Computed values

[r2SCAN+rVV10] α-cristobalite SiO2(101) (Si-H coverage 4.9 nm⁻²), reaction Ru(PhEt)(Et-chd) → RuC16H22(H)* (in which its Ru-C bond parts, with what it took from the surface in brackets; Ru(PhEt)(Et-chd) = (1-ethyl-1,4-cyclohexadiene)(ethylbenzene)ruthenium), 1.63 nm² cell: Bader atomic charge of the Si atom taking part in the reaction, at the transition state = 3.23 e, Bader atomic charge of the H atom taking part in the reaction, at the transition state = -0.71 e, Bader atomic charge of the Ru atom taking part in the reaction, at the transition state = 0.52 e